the aqueous cleavage of the Si-N bond of Si(NH2)2(OH)-NHSiH3 (a cluster model of silicon nitride) by water (helped by H3PO4), 3 further explicit waters, etchant at 1 mol/L, associative path by ωB97M-V/C-PCM//B3LYP-D4 (remark: this method missed its lab check) => Gibbs energy of the eighth transition state relative to the separated reactants (Si-N breaks, 25 °C) -17.0 kJ/mol, Gibbs energy of the product complex relative to the separated reactants (25 °C) -41.0 kJ/mol
aqueous Si-N bond scission in Si(NH2)3-NHSi(OH)3 (a cluster representing silicon nitride) by HF in the presence of H3O⁺, associative route in 1 M pre-associated etchant with 3 extra explicit solvent waters by r²SCAN-D4/SMD//B3LYP-D4 (remark: this method missed its lab check) => Gibbs energy of the eighth transition state relative to the separated reactants (Si-N breaks, 25 °C) -114.1 kJ/mol, Gibbs energy of the product complex relative to the separated reactants (25 °C) -192.0 kJ/mol
H2PO4⁻-assisted hydrolysis of the Si–N bond in Si(NH2)2F-NHSiH3 (a silicon nitride cluster model) in aqueous solution, 3 additional explicit water molecules, 1 M etchant, associative mechanism by LC-ωPBE-D3(BJ)/SMD//B3LYP-D4 (remark: this method missed its lab check) => Gibbs energy of the eighth transition state relative to the separated reactants (Si-N breaks, 25 °C) -29.9 kJ/mol, Gibbs energy of the product complex relative to the separated reactants (25 °C) -71.4 kJ/mol